Computed values

Ge (110)–AuGa2 interface
functional: r²SCAN with HSE06 band edges
remark: this method failed its lab check
n-type SBH: 0.71 eV
p-type SBH: -0.06 eV

Al on the shared Ge/Si sublattice at the interface of C49-TiSi2(010) with Si0.5Ge0.5(001), 1.62×10¹⁴ atoms/cm²
functional: r2SCAN
remark: a nearly equal site gives another shift; the Fermi level reaches a band edge; an idealized interface; this method failed its lab check
electron barrier height: 0.61 eV
hole Schottky barrier height: -0.02 eV

P63/mmc Ti2AlN(0001) on Pn-3m Cu2O(111)
functional: r²SCAN+rVV10 with HSE06 band edges
remark: this method failed a lab check: a barrier's change between two metals on one substrate
n-type SBH: 0.68 eV
p-type SBH: 1.27 eV

ZnSe (001)–VN interface
functional: r²SCAN with HSE06 band edges
remark: this method failed a lab check: a barrier's change between two contacts on one III–V crystal; this method failed a lab check: a barrier's change between two nitrides or other such compounds on Si or Ge
n-type SBH: 1.19 eV
p-type SBH: 1.10 eV

H-terminated diamond (001)–ScAg4 interface
functional: r²SCAN with HSE06 band edges
remark: this method failed its lab check
n-type SBH: 4.58 eV
p-type SBH: 0.72 eV

β-Ta2N (11-2-1) on a SnSe (111) (Cmcm) substrate
functional: r²SCAN+rVV10 with HSE06 band edges
remark: this method failed a lab check: a barrier's change between two metals on one substrate
n-type SBH: -0.04 eV
p-type SBH: 0.53 eV

tetragonal Hf3Ge (110) on a rhombohedral MoS2 (0001) substrate
functional: r²SCAN+rVV10 with HSE06 band edges
remark: this method failed a lab check: a barrier's change between two metals on one substrate
n-type SBH: 0.63 eV
p-type SBH: 0.78 eV

TiGe2 on H-terminated diamond(001)
functional: r²SCAN with HSE06 band edges
remark: this method failed its lab check
n-type SBH: 4.93 eV
p-type SBH: 0.36 eV